Calculated properties

ZnGeTeO$_6$ (No. 149) by r2SCAN+rVV10 → modulus of elasticity in shear 70 GPa, elastic modulus 184 GPa
hexagonal Ce₂CuGe₃ (P6̄m2) by r2SCAN+rVV10 → largest atomic magnetic moment 0.91 μ_B, magnetic polarization J 0.00 T, magnitude of the spin polarization at the Fermi level 0.00 %, E(lowest non-FM order) − E(FM) -6 meV per magnetic atom
AlRhSi (No. 11), (100) facet by r²SCAN → γ$_{surf}$ 1.07 J m⁻²
Ti$_2$Ca$_2$SrO$_7$ (No. 36), (100) facet by r²SCAN → non-dissociative H$_2$ adsorption energy with the r2SCAN functional -0.11 eV
Bi$_2$Pb$_2$Se$_5$ (No. 164) by r2SCAN+rVV10 → modulus of elasticity in shear 23 GPa, elastic modulus 58 GPa
YBO$_3$ (No. 62) by an optimally tuned hybrid (PBE-based) → tuned percentage of short-range HF exchange 33.8 %, ⟨r²⟩ − ⟨r⟩² of the Wannier function used for tuning 0.96 Å²
HfPdF$_6$ (No. 148), (01-12) facet by HSE06, as a correction to r2SCAN+rVV10 → HSE06 ionization potential 9.55 eV, depth of the HSE06 conduction band edge below the vacuum level at the most stable surface 5.15 eV
CsBrF (I4/mmm) by HSE06+D3 → formation energy per atom -1.94 eV atom⁻¹
PdScP (No. 62) by r²SCAN → K$_0$ 146 GPa
Bi$_2$RhSr (No. 71) by r2SCAN+rVV10 → atomic volume 27.2 Å3/atom
NaGeTaO5 (C2/c) by HSE06 (on a learned potential's structures, which DFT didn't relax again where its forces were small, with any size correction from that potential's own relaxations, and in HSE06's lattice) → HSE06 diffusion barrier for interstitial copper along the most favourable path 0.276 eV
Pd$_8$Te (No. 139) by r²SCAN → net magnetization 0.00 μB/atom